(0001)-oriented β-Si<sub>3</sub>N<sub>4</sub> with 6.0 NH<sub>2</sub> and 6.0 NH surface species per nm², band of the Si-N stretch of NH2 bonded to Si (mixed with the motion of the slab's own bonds; 2 modes per cell) at the reacting site before the step N-MoF5* + NH3 → N-MoF4(NH2)* + HF (earlier: MoF6 binds at N-H and loses F as HF; one surface proton had also moved), 1.5 nm² cell by GGA-PBEsol (remark: not checked against measurements) => infrared intensity (per cell, field normal to the surface) 14 km/mol
an isolated pair of neutral Mg and Pt atoms, lowest electronic state found, head-on collision, by centre-of-mass energy by scalar-relativistic PBE0 (remark: not checked against measurements) => distance of closest approach (at 300 eV) 0.782 Å, distance of closest approach (at 1000 eV) 0.552 Å, distance of closest approach (at 3000 eV) 0.3824 Å
amorphous oxide with a metal composition of In:Ga:Zn = 2:2:1, O atom (of a hydroxyl; neighbours In at 2.22 Å (which has 5 O), In at 2.28 Å (6 O), In at 2.42 Å (5 O); H at 0.973 Å; 0.97 Å from the defect) at interstitial H (charge +1; as a hydroxyl; nearest metals In at 2.6 Å, In at 2.8 Å, In at 2.9 Å, In at 3.0 Å and Ga at 3.1 Å), 1 eV broadening, energy scale calibrated to ZnO's measured peak by r2SCAN with half a core hole (remark: such values missed their lab check; a learned potential made the glass) => onset of the O K-edge absorption (where the cross-section reaches 0.25 Mb) 532.92 eV, centroid of the O K-edge absorption (over 528 to 548 eV) 539.63 eV, peak energy of the O K-edge absorption (1st of 3 peaks) 534.4 eV, peak energy of the O K-edge absorption (2nd of 3 peaks) 538.3 eV, peak energy of the O K-edge absorption (3rd of 3 peaks) 544.5 eV
gas-phase ion-pair formation e⁻ + HfCp2Me2 → HfCp2Me⁺ + CH3⁻ + e⁻ by B2GP-PLYP-D3(BJ)//ωB97X-D3(BJ) (remark: not checked against measurements) => thermochemical threshold energy at 0 K 8.52 eV
adlayer of Cp on Si-terminated TiSi(210) (axes b < c < a), 0.97 nm² cell by rev-vdW-DF2 => work function (1.0 per nm²) 4.22 eV, mean Bader charge per adsorbate (1.0 per nm²) -0.45 e
bare amorphous InGaZnO4, N atom (bonded to 2 C and In, and to Zn of the surface) of intact adsorbed In(NMe2)3, coverage 0.86 per nm² by PBEsol ΔSCF on r2SCAN+rVV10 geometries (remark: its lab check passed, but had no case like this; one small patch, and a learned potential made the glass) => core-level N 1s binding energy (from the vacuum level of the adsorbate-free surface, calibrated to one measured line) 404.49 eV
gas-phase dipolar dissociation e⁻ + AlCl2(NH3) → AlCl2⁻ + NH3⁺ + e⁻ by B2GP-PLYP-D3(BJ)//ωB97X-D3(BJ) (remark: not checked against measurements) => thermochemical threshold energy at 0 K 8.95 eV
yttrium monosilicide in Cmcm, orthorhombic, 0.2 at.% excess Si by r2SCAN + transition-state theory with r2SCAN vibrations (remark: this method missed its lab check on diffusion in compounds; a lower path may exist) => Arrhenius activation energy at 300 °C of the net-transport (not tracer) diffusivity of Si (along a) 2.00 eV, log10 of the net-transport (not tracer) diffusivity of Si in cm²/s at 100 °C (along a) -33.2, log10 of the net-transport (not tracer) diffusivity of Si in cm²/s at 300 °C (along a) -23.7, log10 of the net-transport (not tracer) diffusivity of Si in cm²/s at 400 °C (along a) -21.1, prefactor of the net-transport (not tracer) diffusivity of Si (along a) 8e-07 cm²/s, activation volume of the net-transport (not tracer) diffusivity of Si (along a) 1.14 atomic volumes